First-principles data

Q: What does PBEsol on HSE06 geometries give for interstitial N in diamond cubic elemental silicon (charge 0, spin 1/2, about Cs symmetry, nucleus: Si with 1 N at 1.77 Å and 3 Si at 2.33 to 2.46 Å, 3.01 Å from the atom with the most spin)?
A: The Voronoi spin population of the atom is 0.016 electrons.

Q: What does r2SCAN ΔSCF on r2SCAN+rVV10 geometries give for a C atom (bonded to H and 2 C; one of 5 alike) of intact adsorbed MgCp2 on hydroxyl-covered (0001) face of alpha-Al2O3 bearing 15.3 bridged OH groups per square nanometre (surface coverage 0.73 nm⁻²) (remark: its lab check passed, but had no case like this; partly dissociated, with a bond stretched by over 18%)?
A: The binding energy Eb of the carbon 1s level with respect to the vacuum level of the surface without adsorbates (calibrated to one measured line) is 287.19 eV.

Q: What does transition-state theory on r2SCAN+rVV10 give for the reaction [C2F3O2]* + HfCl4 → Cl* + [C2F3O2]HfCl3* at a full inhibitor layer of CF3COOH (bound by CF3COOH → C2O2F3* + ½ H2; 6.3 per nm²), less one molecule per cell, on bare Ru(0001) (1.57 nm² cell, gas at 10 Pa) (remark: not checked against measurements; from a constrained structure, not a true saddle; the top may be a constrained point on the way into the layer; with estimated vibrations)?
A: The log10 of the net rate per site in s⁻¹ at 150 °C, for this reaction in the absence of competing ones is -11.5, the log10 of the net rate per site in s⁻¹ at 250 °C, for this reaction in the absence of competing ones is -9.3 and the log10 of the net rate per site in s⁻¹ at 350 °C, for this reaction in the absence of competing ones is -7.8.

Task: estimate the r²SCAN result for a Ga atom (neighbours O at 1.87, 1.94, 1.94, 1.97, 2.14 and 2.32 Å; nearest metal Ga at 2.90 Å; 4.03 Å from the defect) at interstitial H (charge 0; as a hydroxyl; nearest metals Ga at 2.1 Å, Ga at 2.4 Å, Zn at 2.4 Å, Ga at 2.6 Å and Ga at 3.3 Å) in amorphous oxide with a metal composition of In:Ga:Zn = 1:4:1 (remark: not checked against measurements; a learned potential made the glass; it may ionize in a larger cell; this method's Ga and In couplings were 30 to 70% too small in two measured radicals; the isotropic part lacks core polarization; this form is never the stable one in HSE06).
Answer: a_iso for ⁶⁹Ga 75.0 MHz, ⁶⁹Ga principal hyperfine coupling (smallest in magnitude) 73.3 MHz, principal ⁶⁹Ga HFCC (middle in magnitude) 73.6 MHz and principal value of A(⁶⁹Ga) with the largest magnitude 78.1 MHz